DFT results

PBEsol gives HfSn₂ in Cmcm (under biaxial strain of -2.25% in the (001) plane, other dimensions fixed) a density of states N(E) averaged over approximately EF ± 0.2 eV of 0.351 states/eV per atom, an E(ε) − E(0) of 14.88 meV per atom and a half-trace of the in-plane stress tensor (compression negative) of -5.136 GPa. r2SCAN gives Si2Al3 in R-3m a density of states N(E) averaged over approximately EF ± 0.2 eV of 0.360 states/eV per atom, a Drude ħω_p (rms average over x, y and z) of 12.07 eV, a basal-plane Drude plasma energy ħω_p of 12.36 eV, a Drude plasma energy ħω_p along the c axis of 11.48 eV, a direction-averaged resistivity scaling figure of merit (ρ0λ) of 5.325 10⁻¹⁶ Ω m² and a basal-plane resistivity scaling figure of merit (ρ0λ) of 5.094 10⁻¹⁶ Ω m². optB86b-vdW gives TiTa₂Nb₃ in P4/mmm (uniaxial strain ∥ [110]: +1.5%) a density of states N(E) averaged over approximately EF ± 0.2 eV of 1.692 states/eV per atom. PBEsol predicts that SrZn2GaSi in I4mm has a density of states N(E) averaged over approximately EF ± 0.2 eV of 0.239 states/eV per atom. PBEsol gives MgY₂Rh₂ in Immm (at 6 GPa) a density of states N(E) averaged over approximately EF ± 0.2 eV of 0.523 states/eV per atom. r2SCAN gives TiNb₃ in Fm-3m (in the unit cell of TiW₃) a density of states N(E) averaged over approximately EF ± 0.2 eV of 1.576 states/eV per atom and a ⟨vF⟩ of 4.609 10⁵ m/s. r2SCAN gives MgSc2C in R-3m a density of states N(E) averaged over approximately EF ± 0.2 eV of 0.658 states/eV per atom, a ⟨vF⟩ of 2.745 10⁵ m/s, a Drude ħω_p (rms average over x, y and z) of 3.113 eV, a basal-plane Drude plasma energy ħω_p of 3.761 eV, a Drude plasma energy ħω_p along the c axis of 0.882 eV and a direction-averaged resistivity scaling figure of merit (ρ0λ) of 19.33 10⁻¹⁶ Ω m². PBEsol gives Co₂PdSn₄ in R-3m (biaxial ε∥ = +0.75%, (0001) plane) a density of states N(E) averaged over approximately EF ± 0.2 eV of 0.615 states/eV per atom, an E(ε) − E(0) of 1.233 meV per atom and a half-trace of the in-plane stress tensor (compression negative) of 1.362 GPa. HSE06 gives In3GaN2As2 in Cmm2 a density of states N(E) averaged over approximately EF ± 0.2 eV of 0.085 states/eV per atom. PBEsol gives Mo2TiSi3 in Amm2 (-0.75% uniaxial strain along [010]) a density of states N(E) averaged over approximately EF ± 0.2 eV of 0.159 states/eV per atom, an E(ε) − E(0) of 0.775 meV per atom and a σ (uniaxial, tension positive) of -2.420 GPa. optPBE-vdW gives PbGe₉ in I-4m2 a density of states N(E) averaged over approximately EF ± 0.2 eV of 0.121 states/eV per atom. r2SCAN+D3(BJ) gives WPd2 in Immm (+2% biaxial strain in the (001) plane) a density of states N(E) averaged over approximately EF ± 0.2 eV of 0.542 states/eV per atom, a ⟨vF⟩ of 5.375 10⁵ m/s, an E(ε) − E(0) of 18.41 meV per atom and a half-trace of the in-plane stress tensor (compression negative) of 9.778 GPa. HSE06 gives TiAlH₆ in R-3 (in the unit cell of CrAlH₆) (remark: doubtful: the run may have ended in a false, metastable or unconverged electronic or spin state) a density of states N(E) averaged over approximately EF ± 0.2 eV of 0.226 states/eV per atom. PBEsol predicts that Zr₂PdZn₃In₂ in P-4m2 (in the unit cell of Zr₂PdCu₃In₂) has a density of states N(E) averaged over approximately EF ± 0.2 eV of 0.416 states/eV per atom. WC predicts that Zr₄GaSi in I422 has a density of states N(E) averaged over approximately EF ± 0.2 eV of 0.745 states/eV per atom. BEEF-vdW predicts that LaRuGe3 in I4mm has a density of states N(E) averaged over approximately EF ± 0.2 eV of 0.424 states/eV per atom.